Simulation summary

With PBEsol, we obtain for random substitution of tungsten by iodine in cubic W (space group Im-3m) (3.0 per 100 lattice sites) a shortest I–I distance of 3.02 Å, a shortest I–W distance of 2.63 Å and a shortest W–W distance of 2.63 Å.

With PBEsol, we obtain for random substitution of molybdenum by iodine in cubic Mo (space group Im-3m) (6.0 per 100 lattice sites) a shortest I–I distance of 3.05 Å, a shortest I–Mo distance of 2.58 Å and a shortest Mo–Mo distance of 2.57 Å.